Simulation summary

PBEsol on HSE06 geometries predicts that Ni on Ga's site in wurtzite GaN [P63mc] (charge -1, spin 1, about C1 symmetry, nucleus: Ga with 4 N at 1.90 to 1.96 Å, 3.17 Å from the atom with the most spin) has an e²qQ/h for ⁶⁹Ga of -12.1 MHz and an integrated spin magnetization in the atom's Voronoi volume of 0.003 electrons.
HSE06 hybrid DFT predicts that a gallium monovacancy in beta-gallia [C2/m, monoclinic] (charge 0, spin 1/2, on the Ga site with 4 O at a mean 1.84 Å, about C1 symmetry, nucleus: Ga with 4 O at 1.83 to 1.85 Å, 3.98 Å from the atom with the most spin) (remark: this charge is never the stable one) has an e²qQ/h for ⁶⁹Ga of 16.3 MHz, an EFG asymmetry (Vxx − Vyy)/Vzz of 0.51, an integrated spin magnetization in the atom's Voronoi volume of 0.001 electrons and a spin-up minus spin-down p occupation in the atom's PAW sphere of 0.001 electrons.
DD-PBE0 on HSE06 geometries gives a nitrogen interstitial in indium gallium zinc oxide [P2/m, monoclinic] (Ga and Zn ordered in rows, charge +1, spin 1, about Cs symmetry, nucleus: Ga with 5 O at 1.87 to 2.11 Å, 2.59 Å from the atom with the most spin) (remark: this charge is never the stable one) an e²qQ/h for ⁶⁹Ga of 13.4 MHz and an integrated spin magnetization in the atom's Voronoi volume of 0.008 electrons.